First-principles data

Formula & Symmetry & System & Theory & Result \\
\hline
orthorhombic RuTl2KCl6 & Pmmn & 99Ru Mössbauer spectrum & r2SCAN+rVV10 & Ru isomer shift δ (vs. Ru metal) -0.64 mm/s; signed quadrupole coupling constant (QCC) of Ru -1.42 mm/s; Vzz(Ru) -18.4 ×10²¹ V/m²; EFG asymmetry parameter η at the Ru site 0.14 \\
CaAuInGa & C2/m & - & DFT-r2SCAN & absorption cross section per unit volume of a small sphere in water from 400 to 700 nm 13 μm²/μm³; absorption cross section per unit volume of a small sphere in water from 700 to 1350 nm 5.6 μm²/μm³ \\
tetragonal InBa2O3Br & P4/nmm & - & DFT-r2SCAN & single-crystal elastic constant C11 119 GPa; single-crystal elastic constant C12 65.8 GPa; single-crystal elastic constant C13 32.5 GPa; single-crystal elastic constant C33 57.8 GPa; single-crystal elastic constant C44 30.3 GPa; single-crystal elastic constant C66 58.7 GPa \\
RaTcO3 & P63/mmc & - & DFT-HSE06 & calculated band gap Eg 3.03 eV \\
orthorhombic C6H7NO3S & Pca21 & - & r2SCAN+rVV10 & energy offset between the first and second valence bands 0.00 eV \\
monoclinic RhSbS4 & C2/m & - & r2SCAN+rVV10 & bulk modulus 44 GPa \\
hexagonal Ga3RuCa3Ge2 & P-62m & - & DFT-r2SCAN & R at λ = 450 nm 49 %; R at λ = 550 nm 49 %; R at λ = 633 nm 48 %; R at λ = 650 nm 47 % \\
triclinic NaCaMn3Si5O15H & P-1 & - & r2SCAN+U & single-crystal elastic constant C44 59.3 GPa; single-crystal elastic constant C55 45.1 GPa; single-crystal elastic constant C66 39.1 GPa; single-crystal elastic constant C14 4.5 GPa; single-crystal elastic constant C15 9.4 GPa; single-crystal elastic constant C16 11.4 GPa \\
monoclinic CrCsP2Se3S4 & C2 & - & r2SCAN+rVV10 & electron effective mass 4.50 m0 \\
cubic RhSrBa2O6 & Fm-3m & - & DFT-r2SCAN & energy above the convex hull 10 meV per atom; atomization energy per atom 5.01 eV atom⁻¹; crystallographic density Dx 5.97 g/cm³ \\
InGeTaO6 & P-31c & - & DFT-r2SCAN & average Bader charge of In 2.07 e; average Bader charge of Ge 2.55 e; average Bader charge of Ta 3.03 e; average Bader charge of O -1.28 e \\
SrRhSn2 & Cmcm & - & DFT-r2SCAN & single-crystal elastic constant C11 131 GPa; single-crystal elastic constant C12 37.4 GPa; single-crystal elastic constant C13 70.5 GPa; single-crystal elastic constant C22 73.4 GPa; single-crystal elastic constant C23 33.1 GPa; single-crystal elastic constant C33 104 GPa \\